Simulation summary

monoclinic VPd5Pt4 (space group C2/m, #12) by r2SCAN meta-GGA → Drude plasma energy ħΩ_p 3.91 eV, rms electron group velocity at EF 3.13 ×10⁵ m/s, product of resistivity and mean free path 11.6 ×10⁻¹⁶ Ω m², ħω_p,min 2.67 eV, maximum plasma frequency 5.12 eV, resistivity × MFP along the best axis 7.65 ×10⁻¹⁶ Ω m²
orthorhombic La2AgAu3 (space group Imm2, #44) by r2SCAN meta-GGA → Drude plasma energy ħΩ_p 3.56 eV, rms electron group velocity at EF 4.98 ×10⁵ m/s, product of resistivity and mean free path 20.7 ×10⁻¹⁶ Ω m², ħω_p,min 3.17 eV, maximum plasma frequency 3.82 eV, resistivity × MFP along the best axis 19.1 ×10⁻¹⁶ Ω m²
cubic Y4RhGa12 (space group Im-3m, #229) by r2SCAN meta-GGA → Drude plasma energy ħΩ_p 3.99 eV, rms electron group velocity at EF 6.81 ×10⁵ m/s, product of resistivity and mean free path 22.4 ×10⁻¹⁶ Ω m²
Y6AgAl3 (space group P21/m) by r2SCAN meta-GGA → Drude plasma energy ħΩ_p 1.59 eV, rms electron group velocity at EF 1.74 ×10⁵ m/s, product of resistivity and mean free path 36.9 ×10⁻¹⁶ Ω m², ħω_p,min 1.30 eV, maximum plasma frequency 1.74 eV, resistivity × MFP along the best axis 31.4 ×10⁻¹⁶ Ω m²
tetragonal Sc2CoZn (space group P4/mmm, #123) by r2SCAN meta-GGA → Drude plasma energy ħΩ_p 4.07 eV, rms electron group velocity at EF 4.60 ×10⁵ m/s, product of resistivity and mean free path 14.4 ×10⁻¹⁶ Ω m², ħω_p,min 2.72 eV, maximum plasma frequency 4.60 eV, resistivity × MFP along the best axis 11.6 ×10⁻¹⁶ Ω m²
orthorhombic LaMn6Al6 (space group Imm2, #44) by r2SCAN meta-GGA → Drude plasma energy ħΩ_p 1.64 eV, rms electron group velocity at EF 1.79 ×10⁵ m/s, product of resistivity and mean free path 36.8 ×10⁻¹⁶ Ω m², ħω_p,min 1.59 eV, maximum plasma frequency 1.70 eV, resistivity × MFP along the best axis 33.7 ×10⁻¹⁶ Ω m²
tetragonal Sc5Si2Te (space group I4/mcm, #140) by r2SCAN meta-GGA → Drude plasma energy ħΩ_p 2.13 eV, rms electron group velocity at EF 2.16 ×10⁵ m/s, product of resistivity and mean free path 25.7 ×10⁻¹⁶ Ω m², ħω_p,min 1.95 eV, maximum plasma frequency 2.21 eV, resistivity × MFP along the best axis 24.7 ×10⁻¹⁶ Ω m²
tetragonal V2Pd3 (space group I4/mmm, #139) by r2SCAN meta-GGA → Drude plasma energy ħΩ_p 3.45 eV, rms electron group velocity at EF 2.40 ×10⁵ m/s, product of resistivity and mean free path 11.9 ×10⁻¹⁶ Ω m², ħω_p,min 2.54 eV, maximum plasma frequency 3.82 eV, resistivity × MFP along the best axis 9.65 ×10⁻¹⁶ Ω m²
tetragonal Ag4Au4Al (space group I4/mmm, #139) by r2SCAN meta-GGA → Drude plasma energy ħΩ_p 7.21 eV, rms electron group velocity at EF 11.1 ×10⁵ m/s, product of resistivity and mean free path 11.1 ×10⁻¹⁶ Ω m², ħω_p,min 6.79 eV, maximum plasma frequency 7.41 eV, resistivity × MFP along the best axis 10.7 ×10⁻¹⁶ Ω m²
orthorhombic Li6AuCd5 (space group Immm, #71) by r2SCAN meta-GGA → Drude plasma energy ħΩ_p 6.92 eV, rms electron group velocity at EF 10.3 ×10⁵ m/s, product of resistivity and mean free path 11.2 ×10⁻¹⁶ Ω m², ħω_p,min 6.72 eV, maximum plasma frequency 7.14 eV, resistivity × MFP along the best axis 10.6 ×10⁻¹⁶ Ω m²
orthorhombic ordered NbW1.5Mo0.5 (space group Imma, #74) by r2SCAN meta-GGA → Drude plasma energy ħΩ_p 7.15 eV, rms electron group velocity at EF 8.62 ×10⁵ m/s, product of resistivity and mean free path 8.68 ×10⁻¹⁶ Ω m², ħω_p,min 6.89 eV, maximum plasma frequency 7.48 eV, resistivity × MFP along the best axis 8.04 ×10⁻¹⁶ Ω m²
rhombohedral LaFeSi2 (space group R-3m, #166) by r2SCAN meta-GGA → Drude plasma energy ħΩ_p 2.99 eV, rms electron group velocity at EF 3.60 ×10⁵ m/s, product of resistivity and mean free path 21.2 ×10⁻¹⁶ Ω m², ħω_p,min 2.14 eV, maximum plasma frequency 3.34 eV, resistivity × MFP along the best axis 17.5 ×10⁻¹⁶ Ω m²